Simulation summary

BaPd5 [P6/mmm], Cu substituting for Pd (8-fold site), 1 in 30; HSE06 (remark: doubtful: it includes the strain energy of another functional's geometry); ΔE_sub -0.05 eV
Ga2Al3AsSb4(010) [Cm, #8], d_slab = 6.4 Å; PBEsol (remark: doubtful); electron work function 4.90 eV
BaZn2Bi2 [I4/mmm, #139], neutral V_Ba, 25-site supercell; r²SCAN; mean density of states in a window of roughly ±0.4 eV centred on EF 0.290 states/eV per atom
scandium iodide [R-3, #148], isolated sheet, 1-layer; HISS; calculated smallest direct gap 3.889 eV